Calculated properties

1. MoSi<sub>2</sub> (molybdenum silicide) (No. 139), randomly placed B atoms on Si sites, c = 3.2/100 per lattice site, or 5% relative to Si sites only: r2SCAN on PBEsol geometries rough share of the projected density of states at the Fermi level (on Mo) 95 %, rough share of the projected density of states at the Fermi level (on Si) 5 %, rough share of the projected density of states at the Fermi level (on B) 0.0 %
2. amorphous SiO2 with 4.1 OH per nm², band of the Hf-N stretch of N bonded to two C and Hf (mixed with the rock of CH3 bonded to C; skeletal bend at N bonded to two C and Hf; the higher in wavenumber of 2 such; one mode per cell) at the reacting site before the step O-H* + O-Hf(NEtMe)3* → (O)2Hf(NEtMe)2* + HNEtMe (earlier: Hf(NEtMe)4 binds at O-H and loses NEtMe as HNEtMe), 1.5 nm² cell: PBEsol (remark: not checked against measurements; one small patch, and a learned potential made the glass) infrared intensity (per cell, field normal to the surface) 15 km/mol
3. Mo(110) (clean surface), C atom (bonded to 3 H and Ga, and to Mo of the surface; one of 3 alike) of intact adsorbed GaMe3, adsorption density 0.89 nm⁻²: PBEsol ΔSCF on r2SCAN+rVV10 geometries (remark: its lab check passed, but had no case like this; at best metastable, as a reacted form is lower) core-level C 1s binding energy (from the Fermi level, calibrated to one measured line) 283.65 eV
4. reaction chain-C6* → 2 CCC* on Ni/Si-terminated NiSi(111), chain-C6: a chain of bare carbon atoms: harmonic transition-state theory on r2SCAN+rVV10//rev-vdW-DF2 (remark: the same calculation in rev-vdW-DF2 missed its lab check on barriers; the surface itself rearranges; the barrier may be too low, as DFT didn't follow the whole path) log10 of the forward rate constant in s⁻¹ (200 °C) -3.8, log10 of the forward rate constant in s⁻¹ (300 °C) -0.7, log10 of the forward rate constant in s⁻¹ (400 °C) 1.4, log10 of the backward rate constant in s⁻¹ (300 °C, per site at unit coverages) -7.8
5. m-HfO<sub>2</sub>, Sn<sub>Hf</sub>-O<sub>i</sub>, C1 geometry, q = +2: r2SCAN bond length O-O (the shortest at the defect) 1.449 Å, net spin moment 0 μB
6. pair of neutral Pd and Hf atoms in vacuum, lowest-energy electronic solution found, vs. two non-interacting atoms: scalar-relativistic MP2 (remark: not checked against measurements) interaction energy (0.4 Å apart) 7481.6 eV, interaction energy (0.45 Å apart) 5187.2 eV, interaction energy (0.5 Å apart) 3638.2 eV, interaction energy (0.6 Å apart) 1932.0 eV, interaction energy (0.7 Å apart) 1094.4 eV, interaction energy (0.8 Å apart) 632.3 eV
7. gas-phase dissociative ionization e⁻ + Mo(MeCp)(CO)2(NO) → Mo(MeCp)(CO)2 + NO⁺ + 2 e⁻: PBE0-D3(BJ)//ωB97X-D3(BJ) (remark: not checked against measurements) thermochemical threshold energy at 0 K 13.03 eV
8. the gas-phase dissociative electron attachment e⁻ + SnF3(OH) → SnF3 + OH⁻: r2SCAN-D4//ωB97X-D3(BJ) (remark: not checked against measurements) thermochemical threshold energy at 0 K 1.85 eV
9. initially bare anatase TiO2(101), after adsorbing 2.6 HBr per nm², 1.16 nm² cell: r2SCAN+rVV10 number of broken back bonds in the cell 0.0
10. O vacancy filled by one H in amorphous InGaZnO<sub>4</sub>, q = -1, H–Ga = 1.52 Å, nearest O at 2.32 Å from H: r2SCAN (remark: a learned potential made the glass; this method's wavenumbers just missed their lab check) highest harmonic wavenumber of H 2086 cm-1, Bader charge of H -0.35 e
11. the gas-phase dissociative electron attachment e⁻ + RhCl2Br → RhCl2 + Br⁻: CCSD(T)//ωB97X-D3(BJ) (remark: not checked against measurements; a ground state's spin is unsure) thermochemical threshold energy at 0 K -1.61 eV
12. gaseous IrO2, name: iridium dioxide: binary-encounter-Bethe (BEB) theory on Hartree-Fock orbitals with an ωB97M-V threshold (remark: not checked against measurements; its ionization threshold is unsure; Hartree-Fock's electronic state may differ from DFT's) total electron-impact ionization cross section at 12 eV 0.0466 Å², total electron-impact ionization cross section at 15 eV 0.428 Å², total electron-impact ionization cross section at 20 eV 1.77 Å², total electron-impact ionization cross section at 30 eV 4.03 Å², total electron-impact ionization cross section at 50 eV 6.11 Å², total electron-impact ionization cross section at 70 eV 6.81 Å²
13. e + PtOCl<sub>2</sub> → Cl + PtOCl+ + 2e (dissociative ionization, gas phase): B2GP-PLYP-D3(BJ)//ωB97X-D3(BJ) (remark: not checked against measurements; a ground state's spin is unsure) thermochemical threshold energy at 0 K 12.62 eV
14. uncharged aqueous species [TaF<sub>5</sub>(H<sub>2</sub>O)<sub>2</sub>], capped octahedral, singlet: ωB97M-V/SMD//B3LYP-D4 with 12 explicit outer waters total intrinsic atomic orbital charge on the outer waters 0.33 e
15. 4-layer stack of H-MoTe2 in AbA BcB CaC BcB stacking, stacking sequence read from the bottom up, capital letters denote anions: HSE06 on r2SCAN+rVV10 geometries (remark: not checked against measurements) share of the conduction band minimum on layer 1 from the bottom 27 %, share of the conduction band minimum on layer 2 from the bottom 40 %, share of the conduction band minimum on layer 3 from the bottom 23 %, share of the conduction band minimum on layer 4 from the bottom 10 %
16. c-Si, point defect Tc<sub>i</sub>, charge 0, spin 1/2, about D2d symmetry, nucleus: Si with 4 Si at 2.33 to 2.39 Å and 1 Tc at 2.45 Å, 2.45 Å from the atom with the most spin, mean of 4 alike: HSE06 (remark: sensitive to the k-mesh; the isotropic part lacks core polarization) isotropic ²⁹Si hyperfine coupling a -6.65 MHz, axial ²⁹Si hyperfine coupling b (A∥ = a + 2b) -9.14 MHz
17. gas-phase dissociative electron attachment e⁻ + Zn(OH)(Me-amd) → Zn(Me-amd) + OH⁻, Me-amd: N,N'-dimethylacetamidinato: B2GP-PLYP-D3(BJ)//ωB97X-D3(BJ) (remark: not checked against measurements) thermochemical threshold energy at 0 K 2.51 eV
18. Co(0001) (clean surface), surface Co atom (bonded to 9 Co; level with the surface's top heavy atom; one of 16 alike): r2SCAN on r2SCAN+rVV10 geometries Bader charge of Co (ground state) -0.02 e, Bader charge of Co (with the core hole, counting its charge) -0.12 e, local spin moment of Co (ground state) 1.86 μB, local spin moment of Co (with the core hole) 0.53 μB
19. CH3CC adsorbed on Ru(10-11): optB88-vdW//rev-vdW-DF2 (remark: the same calculation in rev-vdW-DF2 missed its lab check) formation energy (against CH4(g) and H2(g)) 1.91 eV
20. the gas-phase ion-pair formation e⁻ + LaF2 → LaF⁺ + F⁻ + e⁻: B2GP-PLYP-D3(BJ)//ωB97X-D3(BJ) (remark: not checked against measurements) thermochemical threshold energy at 0 K 8.85 eV
21. N_O defect in a-In-Ga-Zn-O with a cation ratio of In:Ga:Zn = 1:1:4, for E<sub>F</sub> at the conduction band minimum and ½N<sub>2</sub> and ½O<sub>2</sub> reservoirs, at the oxygen site formerly bound to zinc at 1.97 and 1.97 Å and indium at 2.08 and 2.48 Å: r2SCAN (remark: a learned potential made the glass; not checked against measurements, and a related check on crystals missed; one site in one model) formation energy (charge +1) 5.09 eV, formation energy (charge -1) 4.13 eV
22. bare GaAs(001)-c(4×4) (β structure), reaction Si2H6(g) → SiH3* + SiH3* (dissociative adsorption) at the two atoms of one dimer (bare As and bare As), site: central dimer of a block, cell area: 1.28 nm²: RPBE//r2SCAN+rVV10 (remark: not checked against measurements; other bonds change too) reaction energy (from the separated reactants to the product) 1.27 eV
23. gaseous SiCl2(SH)⁺, singlet, cation of: dichloro(sulfanyl)silicon: ωB97X-D3(BJ) zero-point energy 0.397 eV, lowest harmonic wavenumber 166 cm-1, highest harmonic wavenumber 2705 cm-1
24. third transition state in the aqueous cleavage of the Si-H bond of SiF3-H by HF2⁻, 3 further explicit waters, etchant at 1 mol/L, associative path; at this point: Si-H breaks and H transfer: ωB97M-V/SMD//B3LYP-D4 Si-H Wiberg bond order (bond to the leaving group) 0.33, intrinsic atomic orbital charge on the central Si 1.96 e, intrinsic atomic orbital charge on the leaving H -0.23 e
25. an SnS-type monolayer of GeS, at +2% strain along the zigzag axis with the other axis held, relaxed from a polar start: PBEsol (remark: not checked against measurements) 2D stress along the armchair axis (positive if tensile) 0.51 N/m, 2D stress along the zigzag axis (positive if tensile) 1.04 N/m
26. Ag (Fm-3m), free-standing 1.74 nm thick (110) film, 12 atomic layers, 300 K, current along [1-10]: RPBE on rescaled r2SCAN geometries (remark: not checked against measurements) ballistic conductance per width 19.9 G₀/nm, ballistic conductance per cross-sectional area 0.865 ×10¹⁵ S/m², ratio to the bulk's ballistic conductance per area 0.999, ratio to the bulk's conductivity (at the same constant relaxation time) 0.952
27. AlH<sub>2</sub>Br adsorbed on the Al/Sc-terminated Al<sub>3</sub>Sc(111) surface: optB88-vdW//rev-vdW-DF2 (remark: the same calculation in rev-vdW-DF2 missed its lab check; some starts fell apart, so it may be short-lived) adsorption energy (negative if bound) -1.74 eV, formation energy (against Al(s), HBr(g) and H2(g)) -2.12 eV
28. wurtzite GaN with B on 6.25% of the cation sites, stress-free, one quasi-random Ga45B3N48 cell, uniform polarization reversal through the layered hexagonal structure: r2SCAN+rVV10 volume per cation site (at the transition state) 22.10 Å³, c/a ratio (at the transition state) 1.516, calculated band gap (at the transition state) 2.2 eV
29. TiBr3 adsorbed on Al-terminated γ-TiAl(110): detailed balance with unit sticking on optB88-vdW//rev-vdW-DF2 (remark: the same calculation in rev-vdW-DF2 missed its lab check on binding energies) log10 of the desorption rate constant in s⁻¹ (200 °C) -11.5, log10 of the desorption rate constant in s⁻¹ (300 °C) -6.4, log10 of the desorption rate constant in s⁻¹ (400 °C) -2.9
30. amorphous Ta<sub>2</sub>O<sub>5</sub> surface bearing 4.7 OH groups per nm², reaction O-H* + MoO2Br2 → O-MoO2Br* + HBr, supercell area of 1.27 nm²: HSE06-D3(BJ)//r2SCAN+rVV10 (remark: r2SCAN+rVV10 missed its lab check on barriers; a lower path may exist; includes a surface proton's move; one patch of a glass that a learned potential made; the slab has a lower form) activation barrier (from the adsorbed state) 0.60 eV
31. reaction CO* → C* + O* on Si-terminated CoSi2(111) precovered with 3.6 CO per nm², A = 1.12 nm²: harmonic transition-state theory on r2SCAN+rVV10//rev-vdW-DF2 (remark: the same calculation in rev-vdW-DF2 missed its lab check on clean surfaces' barriers) log10 of the forward rate constant in s⁻¹ (200 °C) -13.8, log10 of the forward rate constant in s⁻¹ (300 °C) -9.3, log10 of the forward rate constant in s⁻¹ (400 °C) -6.1, log10 of the backward rate constant in s⁻¹ (300 °C, per site at unit coverages) 5.9, log10 of the reaction probability per collision from the gas (300 °C, if the layer doesn't block it) -16.5
32. the product complex of the gas-phase ligand exchange MoF6 + Al(CH3)2Cl → MoClF5 + Al(CH3)2F, singlet: r2SCAN-D4//ωB97X-D3(BJ) (remark: not checked against measurements) enthalpy at 298 K relative to the separated reactants -58.8 kJ/mol